- MnSiN<sub>2</sub> [Pna2<sub>1</sub>, no. 33]: GGA-PBE net magnetic moment 0.00 μB/atom
- Zr<sub>2</sub>GeSiO<sub>8</sub> [I-4, no. 82], -1.2% uniaxial strain along [110]: GGA-PBE lattice constant c 10.70 Å, density 5.482 g/cm³, mean distance to the nearest neighbour 1.795 Å, shortest distance from O to its first shell of neighbours 1.669 Å, longest distance from O to its first shell of neighbours 1.785 Å, mean transverse strain 0.391 %
- CsSnI<sub>2</sub>Br [Imma, no. 74], C2/m order: SevenNet-0+D3(BJ) (machine-learned potential) volume 44.2 Å³/atom
- Ag<sub>2</sub>BaMgP<sub>2</sub>O<sub>8</sub> [P-3m1, no. 164]: LDA (remark: doubtful: it includes the strain energy of another functional's geometry) formation energy -2.32 eV/atom
- ZrTaC<sub>2</sub> [Pmm2, no. 25], +1% biaxial strain in the (010) plane: GGA-PBE density of states within about 0.2 eV of the Fermi level 0.685 states/eV per atom, mean Fermi velocity 3.099 10⁵ m/s, energy relative to the unstrained cell 4.165 meV/atom, mean in-plane stress, positive in tension 5.278 GPa
- Zr<sub>2</sub>NbHfSi<sub>4</sub> [Pm, no. 6]: r²SCAN density of states within about 0.2 eV of the Fermi level 0.383 states/eV per atom
- Be<sub>2</sub>Gd<sub>5</sub>Ru<sub>3</sub> [I2<sub>1</sub>3, no. 199]: PBE+U computed gap between filled and empty bands at the mesh's k-points, which can be wider than the band gap (0 if under 0.1 eV) 0.00 eV
- C, sheet, +1.6% biaxial strain in its plane: GGA-PBE (remark: doubtful) work function 4.39 eV
- HfMo<sub>2</sub>VO<sub>8</sub> [P-4m2, no. 115]: r²SCAN density of states within about 0.4 eV of the Fermi level 0.431 states/eV per atom, spin polarisation near the Fermi level 28.40 %, largest spin moment on one atom 1.685 μB
- ordered GeSe<sub>0.5</sub>Te<sub>0.5</sub>, ultrathin sheet, +1.5% biaxial strain in its plane: GLLB-SC computed smallest direct gap 1.348 eV
- Ni<sub>4</sub>ZnO<sub>5</sub> [C2/m, no. 12]: PBE+U net magnetic moment 0.00 μB/atom
- WN<sub>2</sub> [P-6m2, no. 187], +1% uniaxial strain along [1-100]: HSE computed band gap 1.65 eV
- ThPtPb [P-62m]: PET-OMat-S (machine-learned potential) volume 24.9 Å³/atom
- MoCr3O8 [Cmmm]: SevenNet-0 (machine-learned potential) volume 10.7 Å³/atom
- Ta<sub>2</sub>CrN<sub>3</sub> [P-62m, no. 189]: GGA-PBE volume 10.8 Å³/atom
- PtNiGe2 [Pmn21], -1% biaxial strain in the (001) plane: r²SCAN lattice constant a 3.582 Å, lattice constant b 5.457 Å, lattice constant c 6.087 Å, density 11.14 g/cm³, mean distance to the nearest neighbour 2.420 Å, shortest distance from Ge to its first shell of neighbours 2.406 Å
- HfSnP<sub>2</sub>I<sub>2</sub> [Pm, no. 6]: PBE+D3(BJ) formation energy -0.48 eV/atom
- RbBH<sub>8</sub>O<sub>7</sub> [P-1, no. 2]: r2SCAN+D3(BJ) (remark: doubtful: it includes the strain energy of another functional's geometry) formation energy -1.31 eV/atom
- Hf<sub>5</sub>Si<sub>4</sub>N [R-3m, no. 166]: GGA-PBEsol density of states within about 0.2 eV of the Fermi level 0.412 states/eV per atom
- ZrSn<sub>3</sub>S<sub>8</sub> [R-3m, no. 166]: r²SCAN computed smallest direct gap 1.045 eV
- Mn<sub>3</sub>GaN [Pm-3m, no. 221]: r²SCAN net magnetic moment 1.75 μB/atom
- L12 Ni3Fe [Pm-3m]: revPBE density of states within about 0.2 eV of the Fermi level 0.714 states/eV per atom, mean Fermi velocity 3.412 10⁵ m/s, spin polarisation near the Fermi level -59.26 %, largest spin moment on one atom 2.870 μB; vs experimental value: ordered moment = 2.97 μB (Cu3Au type, for Fe, ordered, neutron diffraction)
- Fe<sub>2</sub>Co<sub>3</sub>PtNi<sub>6</sub> [Pm, no. 6]: GGA-PBEsol volume 11.0 Å³/atom
- Sr<sub>3</sub>Zr<sub>2</sub>NbO<sub>9</sub> [P-3m1, no. 164], +2.25% uniaxial strain along [11-20], other dimensions held: GGA-PBEsol (remark: doubtful) density of states within about 0.4 eV of the Fermi level 0.198 states/eV per atom